{"formula": "Lu-Rh-Sn compound LuRh₂Sn", "sg": "I4/mmm, No. 139", "xc": "DFT (PBEsol)", "line resistivity at 8 nm linewidth and 300 K (square cross-section) [micro-ohm cm]": 9.6}